* Mo3ReS8 (Cm, no. 8): optB86b-vdW (remark: doubtful) near-Fermi-level density of states (DOS, window half-width ≈ 0.4 eV) 0.347 states/eV per atom
* wurtzite BeTe (11-20) surface (P63mc, no. 186), 8.0-Å-thick slab: PBE ionization potential 5.55 eV